[DFT-PBEsol] In2GaSe3, 2D sheet: alloy formation energy referenced to the corresponding GaSe and InSe sheets = 1.981 meV per atom